DFT results

BaMgBe₄ [P6/mmm], spin-orbit: if heavy / anisotropic Eliashberg theory in r²SCAN / anisotropic Eliashberg Tc with the r2SCAN functional (incl. SOC correction, if any) 2.2 K
beta1-Cu$_3$Al / anisotropic Eliashberg theory in r²SCAN / anisotropic Eliashberg Tc with the r2SCAN functional (incl. SOC correction, if any) 0.0 K
Ti$_2$V$_3$C$_5$ [R$\bar{3}$m] / anisotropic Eliashberg theory in r²SCAN / anisotropic Eliashberg Tc with the r2SCAN functional (incl. SOC correction, if any) 8.5 K
ScZrTc$_4$ [P$\bar{3}$m1], spin-orbit: if heavy / anisotropic Eliashberg theory in r²SCAN / anisotropic Eliashberg Tc with the r2SCAN functional (incl. SOC correction, if any) 14.1 K
LiMg$_5$B$_{10}$C$_2$ [Amm2], spin-orbit: if heavy / anisotropic Eliashberg theory in r²SCAN / anisotropic Eliashberg Tc with the r2SCAN functional (incl. SOC correction, if any) 8.0 K
Ca3Rh5In [P-3m1], spin-orbit: if heavy / anisotropic Eliashberg theory in r²SCAN / anisotropic Eliashberg Tc with the r2SCAN functional (incl. SOC correction, if any) 0.0 K
hcp Ru [P63/mmc] / anisotropic Eliashberg theory in r²SCAN / anisotropic Eliashberg Tc with the r2SCAN functional (incl. SOC correction, if any) 1.5 K
Li$_2$CuSi$_2$ [I4$_1$/amd], spin-orbit: if heavy / anisotropic Eliashberg theory in r²SCAN / anisotropic Eliashberg Tc with the r2SCAN functional (incl. SOC correction, if any) 0.0 K
Y$_3$InN$_2$ [P6$_3$/mmc] / anisotropic Eliashberg theory in r²SCAN / anisotropic Eliashberg Tc with the r2SCAN functional (incl. SOC correction, if any) 3.9 K
LaAg$_3$Zn$_2$ [P6/mmm], spin-orbit: if heavy / anisotropic Eliashberg theory in r²SCAN / anisotropic Eliashberg Tc with the r2SCAN functional (incl. SOC correction, if any) 0.9 K
V$_2$TcC [R$\bar{3}$m], spin-orbit: if heavy / anisotropic Eliashberg theory in r²SCAN / anisotropic Eliashberg Tc with the r2SCAN functional (incl. SOC correction, if any) 5.1 K
CrRu$_5$B$_{12}$ [P$\bar{6}$m2], spin-orbit: if heavy / anisotropic Eliashberg theory in r²SCAN / anisotropic Eliashberg Tc with the r2SCAN functional (incl. SOC correction, if any) 0.0 K